Crystal  Symmetry  Functional  Result
WO2Br2 (tungsten dioxydibromide)  Cc, monoclinic  r2SCAN+D4  density 5.55 g/cm³; energy above competing phases -32 meV/atom
F3GaMg  R3m, rhombohedral  r2SCAN meta-GGA  density 3.89 g/cm³; cohesive energy 4.32 eV/atom